(20-1)-oriented Rb2WO4 surface (C2/m), top layer Rb, then O
functional: r2SCAN
outer atoms move out from slab middle (Rb): -0.16 Å